Relaxed structures from a DFT study of SiH3 adsorbed on Si-terminated TaSi2(10-12) precovered with 7.9 Br per nm²

They can include metastable forms and reference structures, such as a clean host or a free molecule. Learned potentials proposed many of the starting structures, and made any amorphous part.

A slab (Br12H3Si61Ta27), relaxed in rev-vdW-DF2 with the first 45 atoms held:
103
Lattice="14.3049 0 0 -4.6427 10.6756 0 0 0 25" pbc="T T F"
Si 10.787 1.638 6
Si 6.519 2.264 6.038
Si -0.298 5.197 6
Si 9.74 5.822 6.038
Si 2.923 8.755 6
Si -1.344 9.381 6.038
Si 13.721 0.529 6.488
Si 2.636 4.087 6.488
Si 5.857 7.646 6.488
Ta 8.317 0.564 6.88
Si 4.068 1.101 6.86
Ta 11.538 4.123 6.88
Si 7.289 4.66 6.86
Ta 0.454 7.681 6.88
Si 10.509 8.218 6.86
Ta 0.257 3.004 7.31
Ta 3.478 6.563 7.31
Ta 6.698 10.121 7.31
Ta 1.67 0.107 7.74
Ta 4.891 3.665 7.74
Ta 8.112 7.224 7.74
Si 9.069 3.049 7.759
Si -2.015 6.607 7.759
Si 1.205 10.166 7.759
Si 12.182 1.921 8.132
Si 1.098 5.48 8.132
Si 4.319 9.038 8.132
Si 6.761 2.045 8.581
Si 2.493 2.671 8.62
Si 9.981 5.604 8.581
Si 5.714 6.229 8.62
Si -1.103 9.162 8.581
Si 8.935 9.788 8.62
Si 9.695 0.936 9.069
Si -1.389 4.494 9.069
Si 1.831 8.053 9.069
Si 0.042 1.508 9.442
Si 3.263 5.067 9.442
Si 6.483 8.625 9.442
Ta 4.291 0.971 9.461
Ta 7.512 4.53 9.461
Ta 10.733 8.088 9.461
Ta 10.536 3.411 9.891
Ta -0.548 6.97 9.891
Ta 2.672 10.528 9.891
Ta 0.852 4.04 10.231
Ta 11.957 0.511 10.307
Si 5.053 3.472 10.296
Si 8.27 7.016 10.33
Ta 4.091 7.621 10.318
Si -2.781 10.583 10.352
Si 8.181 2.32 10.682
Si 11.373 5.868 10.706
Si 0.283 9.426 10.688
Si 2.746 2.47 11.112
Si 4.919 10.212 11.141
Si 9.142 9.57 11.244
Si 12.764 3.057 11.316
Si 5.899 6.02 11.271
Si 1.677 6.617 11.266
Si 5.662 1.358 11.695
Si 8.881 4.892 11.73
Si -2.201 8.495 11.781
Ta 0.366 1.443 12.039
Ta 3.501 4.913 11.952
Ta 6.737 8.56 11.959
Si 2.428 8.994 12.049
Si 10.401 1.958 12.138
Si -0.81 5.484 12.137
Ta 6.516 3.761 12.393
Ta 9.764 7.305 12.427
Ta 3.245 0.307 12.587
Ta 7.932 0.802 12.781
Si 1.11 4.294 12.79
Ta 11.112 4.438 12.869
Ta 0.07 7.983 12.866
Si 4.43 7.997 12.922
Si 11.977 0.343 12.952
Si 4.208 2.745 13.192
Si -3.807 9.857 13.236
Si 7.367 6.343 13.276
Si 8.765 3.103 13.487
Si 0.958 10.31 13.451
Si -2.261 6.73 13.736
Si 5.258 10.098 13.839
Si 1.929 2.392 13.952
Si 13.502 1.462 14.336
Br 3.817 6.202 14.286
H 9.405 7.221 14.31
Br -1.54 3.604 14.921
Si 9.333 8.737 14.89
H 7.888 9.038 14.935
Br 5.635 3.389 15.017
Br 0.886 7.522 15.188
Br -1.787 10.271 15.184
Br 6.872 0.27 15.276
Br 9.612 4.209 15.302
Br 6.992 6.451 15.567
Br 1.976 3.05 16.115
Br -2.28 6.707 16.055
Br 5.514 9.824 16.095
H 9.966 8.47 16.199
Br 13.593 0.69 16.464

A slab (Br12H3Si61Ta27), relaxed in rev-vdW-DF2 with the first 45 atoms held:
103
Lattice="14.3049 0 0 -4.6427 10.6756 0 0 0 25" pbc="T T F"
Si 10.787 1.638 6
Si 6.519 2.264 6.038
Si -0.298 5.197 6
Si 9.74 5.822 6.038
Si 2.923 8.755 6
Si -1.344 9.381 6.038
Si 13.721 0.529 6.488
Si 2.636 4.087 6.488
Si 5.857 7.646 6.488
Ta 8.317 0.564 6.88
Si 4.068 1.101 6.86
Ta 11.538 4.123 6.88
Si 7.289 4.66 6.86
Ta 0.454 7.681 6.88
Si 10.509 8.218 6.86
Ta 0.257 3.004 7.31
Ta 3.478 6.563 7.31
Ta 6.698 10.121 7.31
Ta 1.67 0.107 7.74
Ta 4.891 3.665 7.74
Ta 8.112 7.224 7.74
Si 9.069 3.049 7.759
Si -2.015 6.607 7.759
Si 1.205 10.166 7.759
Si 12.182 1.921 8.132
Si 1.098 5.48 8.132
Si 4.319 9.038 8.132
Si 6.761 2.045 8.581
Si 2.493 2.671 8.62
Si 9.981 5.604 8.581
Si 5.714 6.229 8.62
Si -1.103 9.162 8.581
Si 8.935 9.788 8.62
Si 9.695 0.936 9.069
Si -1.389 4.494 9.069
Si 1.831 8.053 9.069
Si 0.042 1.508 9.442
Si 3.263 5.067 9.442
Si 6.483 8.625 9.442
Ta 4.291 0.971 9.461
Ta 7.512 4.53 9.461
Ta 10.733 8.088 9.461
Ta 10.536 3.411 9.891
Ta -0.548 6.97 9.891
Ta 2.672 10.528 9.891
Ta 11.937 0.483 10.233
Si 5.044 3.447 10.324
Ta 0.872 4.063 10.318
Ta 4.092 7.637 10.305
Si -2.811 10.591 10.298
Si 8.3 7.027 10.356
Si 8.153 2.31 10.694
Si 11.377 5.867 10.688
Si 0.32 9.44 10.681
Si 1.7 6.66 11.137
Si 9.183 9.588 11.114
Si 5.891 6.003 11.213
Si 2.671 2.461 11.281
Si 12.762 3.061 11.27
Si 4.9 10.188 11.301
Si 5.662 1.343 11.731
Si -2.192 8.478 11.688
Si 8.916 4.909 11.767
Ta 0.273 1.351 11.959
Ta 3.51 5.003 11.952
Ta 6.788 8.552 12.044
Si 10.267 1.938 12.147
Si -0.787 5.438 12.055
Si 2.547 9.069 12.15
Ta 3.302 0.207 12.391
Ta 6.543 3.778 12.395
Ta 9.714 7.426 12.563
Si 12.18 0.753 12.797
Ta 0.074 7.923 12.778
Ta 7.887 0.889 12.863
Si 1.207 4.44 12.921
Ta 11.162 4.428 12.874
Si 4.155 7.474 12.963
Si 7.356 6.296 13.121
Si -3.642 9.863 13.192
Si 4.157 2.789 13.26
Si -2.25 6.759 13.452
Si 0.905 10.222 13.486
Si 8.814 3.167 13.747
Si 2.061 6.545 13.817
Si 8.384 9.52 13.928
Br 0.603 2.649 14.293
Si 5.707 8.465 14.43
Br 6.177 5.098 14.786
Br 4.913 10.67 14.881
Br -2.213 10.527 15.023
Br 9.275 6.663 15.125
Br 11.959 3.954 15.202
Br 6.405 0.649 15.297
Br -0.982 7.396 15.276
Br 3.829 2.949 15.539
Br 8.75 3.178 16.06
Br 2.266 6.223 16.069
Br 8.392 10.111 16.123
Si 5.825 7.794 16.72
H 4.852 6.711 17.007
H 7.192 7.34 17.083
H 5.459 9.018 17.491

A slab (Br12H3Si61Ta27), relaxed in rev-vdW-DF2 with the first 45 atoms held:
103
Lattice="14.3049 0 0 -4.6427 10.6756 0 0 0 25" pbc="T T F"
Si 10.787 1.638 6
Si 6.519 2.264 6.038
Si -0.298 5.197 6
Si 9.74 5.822 6.038
Si 2.923 8.755 6
Si -1.344 9.381 6.038
Si 13.721 0.529 6.488
Si 2.636 4.087 6.488
Si 5.857 7.646 6.488
Ta 8.317 0.564 6.88
Si 4.068 1.101 6.86
Ta 11.538 4.123 6.88
Si 7.289 4.66 6.86
Ta 0.454 7.681 6.88
Si 10.509 8.218 6.86
Ta 0.257 3.004 7.31
Ta 3.478 6.563 7.31
Ta 6.698 10.121 7.31
Ta 1.67 0.107 7.74
Ta 4.891 3.665 7.74
Ta 8.112 7.224 7.74
Si 9.069 3.049 7.759
Si -2.015 6.607 7.759
Si 1.205 10.166 7.759
Si 12.182 1.921 8.132
Si 1.098 5.48 8.132
Si 4.319 9.038 8.132
Si 6.761 2.045 8.581
Si 2.493 2.671 8.62
Si 9.981 5.604 8.581
Si 5.714 6.229 8.62
Si -1.103 9.162 8.581
Si 8.935 9.788 8.62
Si 9.695 0.936 9.069
Si -1.389 4.494 9.069
Si 1.831 8.053 9.069
Si 0.042 1.508 9.442
Si 3.263 5.067 9.442
Si 6.483 8.625 9.442
Ta 4.291 0.971 9.461
Ta 7.512 4.53 9.461
Ta 10.733 8.088 9.461
Ta 10.536 3.411 9.891
Ta -0.548 6.97 9.891
Ta 2.672 10.528 9.891
Ta 11.937 0.523 10.292
Si 5.041 3.451 10.304
Ta 0.873 4.075 10.345
Si 8.302 7.015 10.333
Ta 4.075 7.635 10.272
Si -2.813 10.548 10.311
Si 8.128 2.335 10.674
Si 11.374 5.87 10.681
Si 0.319 9.412 10.714
Si 9.109 9.537 11.13
Si 12.804 3.128 11.216
Si 5.928 6.026 11.203
Si 1.699 6.663 11.153
Si 4.957 10.232 11.157
Si 2.649 2.434 11.286
Si 5.663 1.373 11.715
Si 8.836 4.931 11.802
Si -2.136 8.417 11.777
Ta 3.55 4.988 11.932
Ta 0.244 1.326 11.994
Ta 6.718 8.556 12.008
Si 10.21 1.917 12.057
Si -0.81 5.508 12.16
Si 2.56 9.021 12.172
Ta 3.298 0.19 12.414
Ta 6.511 3.807 12.381
Ta 9.809 7.321 12.452
Ta 7.913 0.855 12.779
Ta 11.11 4.424 12.806
Si 4.38 7.481 12.841
Ta 0.186 7.947 12.927
Si 1.251 4.566 12.968
Si 12.235 1.789 13.141
Si 7.365 6.418 13.217
Si -3.743 9.78 13.165
Si 4.169 2.754 13.26
Si 0.945 10.339 13.491
Si 8.795 3.144 13.682
Si 5.008 9.796 13.729
Si 8.101 10.183 13.653
Si 2.337 6.574 13.846
Si -2.204 6.71 13.755
Br 0.861 2.651 14.301
Br 6.123 5.154 14.775
Br 9.052 6.906 15.043
Br -2.309 10.33 14.978
Br 12.042 3.288 15.054
Br 6.798 0.583 15.238
Br 0.335 8.335 15.534
Br 4.062 2.679 15.556
Br 5.041 9.105 15.917
Br 8.385 10.379 15.93
Br 8.8 3.285 15.981
Br 2.777 6.002 16
Si -2.114 6.448 16.144
H -0.814 5.811 16.503
H 11.105 5.517 16.567
H -2.328 7.747 16.845

A slab (Br12Si60Ta27), relaxed in rev-vdW-DF2 with the first 45 atoms held:
99
Lattice="14.3049 0 0 -4.6427 10.6756 0 0 0 25" pbc="T T F"
Si 10.787 1.638 6
Si 6.519 2.264 6.038
Si -0.298 5.197 6
Si 9.74 5.822 6.038
Si 2.923 8.755 6
Si -1.344 9.381 6.038
Si 13.721 0.529 6.488
Si 2.636 4.087 6.488
Si 5.857 7.646 6.488
Ta 8.317 0.564 6.88
Si 4.068 1.101 6.86
Ta 11.538 4.123 6.88
Si 7.289 4.66 6.86
Ta 0.454 7.681 6.88
Si 10.509 8.218 6.86
Ta 0.257 3.004 7.31
Ta 3.478 6.563 7.31
Ta 6.698 10.121 7.31
Ta 1.67 0.107 7.74
Ta 4.891 3.665 7.74
Ta 8.112 7.224 7.74
Si 9.069 3.049 7.759
Si -2.015 6.607 7.759
Si 1.205 10.166 7.759
Si 12.182 1.921 8.132
Si 1.098 5.48 8.132
Si 4.319 9.038 8.132
Si 6.761 2.045 8.581
Si 2.493 2.671 8.62
Si 9.981 5.604 8.581
Si 5.714 6.229 8.62
Si -1.103 9.162 8.581
Si 8.935 9.788 8.62
Si 9.695 0.936 9.069
Si -1.389 4.494 9.069
Si 1.831 8.053 9.069
Si 0.042 1.508 9.442
Si 3.263 5.067 9.442
Si 6.483 8.625 9.442
Ta 4.291 0.971 9.461
Ta 7.512 4.53 9.461
Ta 10.733 8.088 9.461
Ta 10.536 3.411 9.891
Ta -0.548 6.97 9.891
Ta 2.672 10.528 9.891
Ta 11.936 0.531 10.312
Si 5.042 3.442 10.317
Ta 0.877 4.061 10.335
Si 8.312 7.015 10.348
Ta 4.087 7.635 10.272
Si -2.818 10.571 10.305
Si 8.109 2.324 10.676
Si 11.355 5.874 10.7
Si 0.319 9.43 10.693
Si 1.717 6.652 11.126
Si 9.13 9.544 11.132
Si 12.813 3.121 11.199
Si 5.921 6.008 11.205
Si 4.942 10.223 11.158
Si 2.66 2.448 11.306
Si 5.64 1.35 11.75
Si -2.168 8.453 11.704
Si 8.875 4.906 11.834
Ta 3.545 4.991 11.944
Ta 0.264 1.325 11.984
Si -0.776 5.43 12.045
Ta 6.714 8.559 12.03
Si 10.163 1.903 12.06
Si 2.546 9.004 12.135
Ta 3.287 0.19 12.42
Ta 6.527 3.788 12.394
Ta 9.74 7.365 12.557
Ta 7.885 0.824 12.791
Ta 0.129 7.89 12.802
Ta 11.169 4.38 12.861
Si 4.369 7.457 12.85
Si 12.214 1.602 12.995
Si 1.253 4.586 12.979
Si 7.338 6.373 13.168
Si -3.706 9.807 13.197
Si 4.179 2.772 13.277
Si -2.224 6.723 13.47
Si 0.922 10.226 13.491
Si 8.799 3.089 13.729
Si 4.982 9.773 13.735
Si 8.197 10.071 13.735
Si 2.264 6.674 13.837
Br 0.727 2.702 14.311
Br 6.262 5.16 14.83
Br -2.262 10.471 15.015
Br 11.987 3.992 15.23
Br 9.312 6.865 15.161
Br 6.716 0.438 15.277
Br -0.918 7.356 15.287
Br 4.019 2.809 15.567
Br 5.084 9.121 15.928
Br 8.831 3.046 16.017
Br 8.408 10.394 15.987
Br 2.559 6.288 16.058
